crystal & symmetry & functional & remark & formation energy [eV atom⁻¹] \\
\hline
AlAsGa$_6$Sb$_6$ & Imm2 & PET-OMAD-S (machine-learned potential) & - & -0.15 \\
HfSSe & Pnma & r2SCAN meta-GGA & - & -1.56 \\
Zr$_{2}$MoRh & Fm$\bar{3}$m, No. 225 & DFT (PBEsol) & - & -0.44 \\
LuAu2In2 & I4/mmm & HSE06 hybrid DFT & doubtful: it includes the strain energy of another functional's geometry & -0.48 \\